tetragonal Ti2Co2Pd (P4/mbm, no. 127) by DFT (PBEsol) -> calculated bandgap 0.00 eV
trigonal InGeO3 (P-31m, no. 162), (10-10)-oriented surface, 18.5 Å thin film by DFT (PBEsol) -> E_surf 1.04 J/m²
monoclinic MgGaAlSe2S2 (C2, no. 5) by DFT (PBEsol) -> average ε_∞ 5.688, long-wavelength refractive index n_∞ averaged over polarisation directions 2.385
orthorhombic Sn3Ge3Si (Imm2, no. 44), neutral interstitial silicon (Si_i), vs. pure elements, 28 atoms/cell by r²SCAN+SOC (remark: doubtful: it includes the strain energy of another functional's geometry) -> E_form 2.55 eV
tetragonal V8Ir (I4/mmm, no. 139), (100)-oriented surface, 13.3 Å thin film by r²SCAN+SOC -> electron work function 3.95 eV
ZrSeTe, neutral Se vacancy in a sheet, 36-atom cell by r2SCAN meta-GGA -> thickness d from the bottommost to the topmost atom 3.765 Å, mean outward relaxation of the nearest neighbours around the defect 0.433 Å, largest host-atom relaxation distance 0.447 Å
rhombohedral CaLa2ZrO6 (R-3, no. 148) by DFT (PBEsol) (remark: doubtful) -> average electron effective mass 2.81 mₑ
trigonal FrAg3S2 (P-3m1, no. 164), neutral interstitial silver (Ag_i), simulation box of 36 atoms by HSE06 hybrid DFT -> calculated largest spacing between adjacent energy levels near the Fermi level 1.276 eV, calculated electronic gap between occupied and empty levels 0.258 eV, total spin moment per cell 1 μ_B, largest single-site spin moment (m_max) 0.227 μ_B
Pt3Au2, thin film exposing the (0001) face, film thickness ~12 Å, {111}-oriented with respect to the parent cubic axes, Ni in place of the outermost Pt by DFT (PBEsol) (remark: doubtful) -> magnetic moment 0.25 μB per atom
tetragonal Y2Pt3AlSi4 (P-4m2, no. 115), neutral platinum vacancy defect (Vac_Pt) (4-fold site), simulation box of 30 atoms by HSE06 hybrid DFT -> density of states N(E) averaged over approximately E_F ± 0.4 eV 0.255 states/eV per atom
clausthalite (lead selenide), substitutional tellurium impurity at the lead site (Te_Pb), 1 of 16 replaced by rev-vdW-DF2 -> calculated electronic gap between occupied and empty levels 0.000 eV
orthorhombic SrCu (Pnma, no. 62), neutral boron in an interstitial position (B_i), 32-site supercell, μ_Cu at the Cu-rich limit by HSE06 hybrid DFT (remark: doubtful: it includes the strain energy of another functional's geometry) -> E_form 1.65 eV
monoclinic Ba2BiNbO6 (C2/m, no. 12), (010)-oriented surface, 6.0 Å thin film by DFT (PBEsol) -> ionization energy 5.39 eV
rhombohedral Pt6Ga8Ge (R-3, no. 148) by DFT-LDA -> density of states N(E) averaged over approximately E_F ± 0.4 eV 0.211 states/eV per atom
tetragonal CuHg2AlS4 (I-4, no. 82) by DFT-LDA (remark: doubtful: the gap is so narrow that the bands may be inverted) -> average electron effective mass 0.06 mₑ
tetragonal Cs4Rb4Te3Se (I4mm, no. 107) by r2SCAN meta-GGA -> elastic Debye temperature θ_D 104.7 K
NbV2Ga2, thin film exposing the (001) face, ~10 Å thick ({110} of the parent tetragonal lattice), outermost V replaced by W by HSE12s -> calculated bandgap 0.00 eV
monoclinic CsCrP2S7 (C2, no. 5), substitutional nitrogen impurity at the sulfur site (N_S) (site 4 of 4), 1 of 28 replaced by r2SCAN meta-GGA -> a-axis lattice constant 8.568 Å, unit cell dimension b 9.647 Å, lattice parameter c 6.960 Å, ⟨d_NN⟩ at the dopant site 1.639 Å, ΔV_atom/V_atom -0.596 %
monoclinic Tl5Br4I (C2/m, no. 12), (100)-oriented surface, 20.3 Å thin film by DFT (PBEsol) -> E_surf 0.19 J/m²
orthorhombic CaRhZn (Pnma, no. 62), (010)-oriented surface, 13.1 Å thin film by vdW-DF3-opt1 (remark: doubtful: it includes the strain energy of another functional's geometry) -> E_surf 1.17 J/m²
orthorhombic copper(II) tantalate (Immm, no. 71), substitutional silver impurity at the copper site (Ag_Cu) (site 2 of 2), 1 of 4 replaced by WC (remark: doubtful: the cells may be in different spin or electronic states, so their differences needn't come from the stated change) -> calculated largest spacing between adjacent energy levels near the Fermi level 1.292 eV, calculated electronic gap between occupied and empty levels 0.000 eV; vs experiment: undoped CuTa2O6 (phase not stated): band gap 2.4 eV
scheelite-type SrMoO4 (I41/a) by r²SCAN+rVV10 -> calculated largest spacing between adjacent energy levels near the Fermi level 4.140 eV, calculated electronic gap between occupied and empty levels 4.140 eV
monoclinic In3GaP2Sb2 (Pm, no. 6) by mBEEF -> density of states N(E) averaged over approximately E_F ± 0.4 eV 0.084 states/eV per atom
orthorhombic calcium orthostannate (Pbam, no. 55), substitutional iridium impurity at the tin site (Ir_Sn), 1 of 4 replaced by DFT (PBEsol) -> substitution energy E_sub 3.47 eV
cubic TiRh3 (Pm-3m, no. 221), substitutional aluminum impurity at the titanium site (Al_Ti), 1 of 8 replaced by HSE06 hybrid DFT -> density of states N(E) averaged over approximately E_F ± 0.4 eV 0.575 states/eV per atom
monoclinic Pd3Ni2 (C2/c, no. 15), (001)-oriented surface, 8.6 Å thin film by DFT (PBEsol) -> electron work function 5.23 eV
orthorhombic La2Sb (Pnma, no. 62) by r2SCAN meta-GGA -> a-axis lattice constant 7.337 Å, unit cell dimension b 4.960 Å, lattice parameter c 10.69 Å, theoretical density 6.825 g/cc, avg. NN distance r_NN 3.336 Å, shortest nearest-neighbor distance 3.334 Å; vs experiment: La2Sb (I4/mmm): density 6.87 g/cm³ (298 K, X-ray density)
GaTaO4 (Pnc2), neutral Ta vacancy, 24-atom cell by AM05 -> total spin moment per cell 5 μ_B, largest single-site spin moment (m_max) 0.947 μ_B
triclinic Hf2ZrTiSe8 (P1, no. 1), substitutional antimony impurity at the selenium site (Sb_Se) (site 4 of 8), 1 of 16 replaced by PET-OMat-S+D3(BJ) (machine-learned potential) -> substitution energy E_sub 2.36 eV
KInTe2 (I4/mcm), (100) surface, 8.6 Å film by HSE06 hybrid DFT -> EA 3.56 eV
monoclinic Sr2Ir3O8 (C2/m, no. 12), substitutional sulfur impurity at the oxygen site (S_O) (site 3 of 3), 1 of 16 replaced by vdW-DF-cx (remark: doubtful: it includes the strain energy of another functional's geometry) -> substitution energy E_sub 2.07 eV
tetragonal ZrTi2AgN (P4/mmm, no. 123) by HSE06 hybrid DFT -> elastic modulus C33 362.2 GPa, elastic modulus C44 83.82 GPa, Hill-averaged Poisson ratio 0.257